Calculations on CoNiGeSi in Pmmm (at 6 GPa) with PBEsol yield a density of states N(E) averaged over approximately EF ± 0.2 eV of 0.559 states/eV per atom and a mean magnitude of the group velocity on the Fermi surface of 4.690 10⁵ m/s. With revTPSS, we obtain for FeCo2Ni in P4/mmm a density of states N(E) averaged over approximately EF ± 0.2 eV of 0.811 states/eV per atom, a mean magnitude of the group velocity on the Fermi surface of 3.434 10⁵ m/s, a spin polarization ratio near the Fermi energy of -62.61 % and a maximum local spin moment of 2.649 μ_B.